Computed values

tetragonal Sn2CuLu [P4/nmm]
functional: r2SCAN+rVV10+SOC
remark: doubtful
density of states within about 0.2 eV of the Fermi energy: 0.353 states/eV per atom

orthorhombic BiAg6Au2 [Immm], strained +1.5% in shear between [100] and [001]
functional: HSE06 hybrid DFT
remark: doubtful
density of states within about 0.2 eV of the Fermi energy: 0.219 states/eV per atom

tetragonal Ga2IrNb5 [I4/mmm]
functional: r2SCAN+SOC
density of states within about 0.2 eV of the Fermi energy: 0.877 states/eV per atom

tetragonal Li4Pt5 [I4/mmm]
functional: GAM
density of states within about 0.2 eV of the Fermi energy: 0.486 states/eV per atom

rhombohedral Fe2LuO4 [R-3m]
functional: r2SCAN meta-GGA
density of states within about 0.2 eV of the Fermi energy: 0.395 states/eV per atom
spin polarization ratio near the Fermi energy: -100 %
maximum site-projected spin moment: 3.909 μ_B

hexagonal SnZnMg [P63/mmc]
functional: r2SCAN meta-GGA
density of states within about 0.2 eV of the Fermi energy: 0.316 states/eV per atom

orthorhombic NbZrSiGe [Pmmm], +1% biaxial (100) strain at constant perpendicular cell length
functional: DFT (PBEsol)
density of states within about 0.2 eV of the Fermi energy: 0.577 states/eV per atom
average electron speed at the Fermi level: 5.240 10⁵ m/s
total energy per atom referenced to zero strain: 2.874 meV atom⁻¹
avg. in-plane stress (+ = tension): 2.878 GPa

tetragonal NiAg8 [I4/mmm], (001) in-plane biaxial strain of +3%
functional: MVS
remark: doubtful
density of states within about 0.2 eV of the Fermi energy: 0.326 states/eV per atom

orthorhombic Ir7Ti2 [Fmmm]
functional: DFT (PBEsol)
density of states within about 0.2 eV of the Fermi energy: 1.053 states/eV per atom

2H-NbS2 [P63/mmc], -1% uniaxial strain along [11-20]
functional: optB88-vdW
density of states within about 0.2 eV of the Fermi energy: 0.928 states/eV per atom
total energy per atom referenced to zero strain: 0.862 meV atom⁻¹
uniaxial stress σ (positive in tension): -1.539 GPa

rhombohedral PbCo2La2 [R-3m]
functional: r2SCAN meta-GGA
density of states within about 0.2 eV of the Fermi energy: 0.921 states/eV per atom

La2BiAs [P4/mmm]
functional: DFT-LDA
density of states within about 0.2 eV of the Fermi energy: 0.109 states/eV per atom